Simulation summary

With r²SCAN, we obtain for ZnMn₂Cr [P4/mmm, no. 123] a unscreened plasma energy of free electrons of 4.61 eV, a least unscreened plasma energy over polarisations of 4.41 eV, a lowest plasmon of 14.28 eV, a plasmonic quality −ε1/ε2 at 633 nm of 0.01, a sunlight absorbed by an opaque piece of 47 % and a daylight through a 10 nm film of 33 %.
Calculations on Sn₂Zr₆O [P4/mnc, no. 128] with r²SCAN yield a unscreened plasma energy of free electrons of 2.27 eV, a least unscreened plasma energy over polarisations of 2.20 eV, a lowest plasmon of 16.04 eV, a plasmonic quality −ε1/ε2 at 633 nm of 0.10, a sunlight absorbed by an opaque piece of 43 % and a daylight through a 10 nm film of 29 %.